Simulation summary

We ran ωB97M-V/SMD//B3LYP-D4 on the wet-etch step in which aqueous HF2⁻ breaks the Si-O bond of the SiO2 cluster model SiF3-OSiH3 (6 further explicit waters, etchant at 1 mol/L, associative path) (remark: this method missed its lab check) and found that its Gibbs free energy of the fourth transition state (Si-O bond cleavage) relative to the separated reactants at 25 °C is -19.2 kJ mol⁻¹ and its free energy of the product complex with respect to the isolated reactants at 25 °C is -24.0 kJ mol⁻¹.